PBE predicts that MgZrO3 (R3c) has a lowest zone-center optical phonon frequency (negative if imaginary) of 187.6 1/cm, a one-third of the trace of the high-frequency dielectric tensor of 4.297, an isotropically averaged refractive index n(λ → ∞) of 2.073 and an optical birefringence (extraordinary minus ordinary) of -0.039.